Compound; Symmetry; Case; Functional; Remark; Result
rock salt AlN with Zn on 12.5% of the cation sites and Sn on 12.5% of the cation sites; -; stress-free, one quasi-random Al36Zn6Sn6N48 cell; HSE06 on r2SCAN+rVV10 geometries; this method missed its lab check; theoretical band gap (counting any defect levels) 3.79 eV
unmodified AlN (10-10) surface; -; ordered monolayer of the sulfonic acid C4H10O3S (R-SO3H → RSO3* + H*, R = butyl, H* on a surface anion), 3.24 molecules/nm², 1 per cell; rev-vdW-DF2; not checked against measurements; "reaction energy per molecule (from the uncoated surface and the gas, negative if favourable) -5.24 eV; reaction energy per area (from the uncoated surface and the gas, negative if favourable) -17.0 eV/nm²"
bixbyite indium oxide; #206; Ir_In, In site type: 6 × O at mean 2.18 Å, spin polarization 1 μB at q = +1 and 0 μB at q = 0; r²SCAN; -; "mass-weighted displacement ΔQ between the charge states (+1/0) 1.31 amu^½ Å; largest displacement of an atom between the charge states (+1/0) 0.09 Å"
corundum (alumina); -; O_i-Hf_Al complex, charge 0, spin 1/2, about C1 symmetry, nucleus: Al with 7 O at 1.88 to 2.12 Å, 1.98 Å from the atom with the most spin; DD-PBE0 on HSE06 geometries; "this charge is never the stable one; the isotropic part lacks core polarization"; "isotropic ²⁷Al hyperfine coupling a -28.9 MHz; axial ²⁷Al hyperfine coupling b (A∥ = a + 2b) -0.76 MHz"
Y2O3(111) (bixbyite, Ia-3, fluorinated surface, 3.1 F/nm²); -; ligand transfer F* + Si(CH3)4 → CH3* + SiF(CH3)3, which hands CH3 to a top Y atom (originally bonded to 3 O and 3 F), lateral cell area of 1.94 nm²; ωB97M-V//r2SCAN+rVV10; "not checked against measurements; the reagent may bind far more strongly at the surface's O"; adsorption energy before reaction (negative if bound) -0.50 eV
In-Ga-Zn oxide (amorphous, 1:2:1 metal atomic ratio); -; "O atom (bonded to 1 In and 2 Ga; 2.71 Å from the defect) at an O vacancy holding one H (charge -1; as H on metal; the missing O was bonded to 1 In and 2 Ga; nearest metals Ga at 1.7 Å, Ga at 2.1 Å, Ga at 2.5 Å, In at 3.2 Å and In at 3.4 Å)"; HSE06 on r2SCAN geometries; "such values missed their lab check; a learned potential made the glass; metals trap two of the electrons, and in HSE06 such forms are almost never as stable as charge +1; includes a lasting rearrangement of the glass"; quadrupole coupling C_Q of ¹⁷O 5.86 MHz
cubic TaN(100), bare before modification, with each of 10.4 N per nm² replaced by 2 O; -; lateral cell area of 0.77 nm²; r2SCAN+rVV10; "a rebuilt layer, which a real surface needn't reach; r2SCAN+rVV10's magnetism here may be an artefact; the slab may be too thin; the starting surface has a lower form"; "work function 5.37 eV; change in work function from the unmodified surface 2.24 eV"
reaction Ru(EtCp)(dmpd)* → Ru(dmpd)* + (EtCp)* on Ru(10-15) precovered with 5.9 NH per nm²; -; 1.69 nm² cell, dmpd: 2,4-dimethylpentadienyl; rev-vdW-DF2; "the barrier may be far too high, as the path may not begin at the reactant's lowest pose; the saddle has no imaginary mode on a rigid slab; the layer rearranges into a higher form than its reference, and a lower one may exist; the search may have missed a lower arrangement of the layer"; "Ru-C distance in the transition state (breaking bond) 3.11 Å; net Bader charge on the adsorbate in the transition state -0.66 e; zero-point correction to the forward barrier -0.03 eV"